r2SCAN gives FeB-type titanium monosilicide an adhesion work on the Cu(001) surface (r2SCAN meta-GGA) of 2.68 J/m2.